## WRuO4 (P-42_1m), (001) surface, 17.0 Å thick
DFT-PBEsol results
mean distance to the nearest neighbour: 1.898 Å
distance between the film's outermost nuclei: 16.13 Å
shortest distance between two atoms: 1.818 Å